Calculated properties

Zr<sub>2</sub>Pd<sub>2</sub>Au (Cmcm) was studied in DFT-PBEsol, where its lowest optical phonon at the zone centre (negative if imaginary) equals 54.89 cm⁻¹. The N<sub>S</sub> defect (4-fold site) in V<sub>3</sub>S<sub>4</sub> (P6<sub>3</sub>/m) (substituted fraction x = 1/16) was studied in DFT-PBEsol, where its density of states within about 0.4 eV of the Fermi level equals 0.592 states/eV per atom. CoCrAs2 (Pmn21) was studied in rMS-RPBEl, where its net magnetic moment equals 0.82 μB per atom. A neutral H vacancy (site 3 of 3) in LiH3NI (P21) (24-atom cell) was studied in DFT (LDA) (remark: doubtful: differences from other cells or methods may come from unequal k-meshes, smearings or other settings), where its largest spin moment on one atom equals 0.736 μB.